- Ba4MgSe5 (space group R-3m): GGA-PBEsol (remark: without LO-TO splitting) top optical phonon 234 cm⁻¹
- Li2CdSnS4 (space group I-42m, No. 121), under biaxial strain of -3% in the (001) plane: GGA-PBEsol (remark: without LO-TO splitting) top optical phonon 383 cm⁻¹
- PdNiGe (space group P4/nmm, No. 129), +1.5% [110] uniaxial strain, lateral dimensions fixed: HSE (remark: without LO-TO splitting) top optical phonon 295 cm⁻¹
- InSb3SeTe5 (space group Pm): r2SCAN+D3(BJ) (remark: without LO-TO splitting) top optical phonon 179 cm⁻¹
- Ba4As2HBr (space group R-3m): PET-OMAD-S (machine-learned potential) (remark: without LO-TO splitting) top optical phonon 541 cm⁻¹
- Cs2NaCaF6 (space group Fm-3m), at 6 GPa: HSE12s (remark: without LO-TO splitting) top optical phonon 458 cm⁻¹
- Zn4OS3 (space group Pmn21, No. 31): GGA-PBEsol (remark: without LO-TO splitting) top optical phonon 450 cm⁻¹
- Sc2HfInC (space group P4/mmm, No. 123), uniaxial strain ∥ [110]: +1.5%: r²SCAN (remark: without LO-TO splitting) top optical phonon 539 cm⁻¹
- Al5N2P2Sb (space group R3m, No. 160), +2.25% [11-20] uniaxial strain, lateral dimensions fixed: PET-OMat-S (machine-learned potential) (remark: without LO-TO splitting) top optical phonon 688 cm⁻¹
- V3N (space group P6322, No. 182), in the W3N lattice: PET-OMat-S (machine-learned potential) (remark: without LO-TO splitting) top optical phonon 563 cm⁻¹
- MoB2 (space group P63/mmc, No. 194): r²SCAN (remark: without LO-TO splitting) top optical phonon 912 cm⁻¹
- VBiO5 (space group C2/c, No. 15): PET-OMAD-S (machine-learned potential) (remark: without LO-TO splitting) top optical phonon 870 cm⁻¹
- Li5GaO4 (space group P2/m, No. 10): GGA-PBEsol (remark: without LO-TO splitting) top optical phonon 667 cm⁻¹
- CdHgSe2 (space group R3m): Stillinger-Weber (force field) (remark: without LO-TO splitting) top optical phonon 254 cm⁻¹
- TiTe2 (space group Fd-3m, No. 227): PET-OMAD-S (machine-learned potential) (remark: without LO-TO splitting) top optical phonon 259 cm⁻¹
- WRh6Sn (space group P4/mmm, No. 123): GGA-PBEsol (remark: without LO-TO splitting) top optical phonon 240 cm⁻¹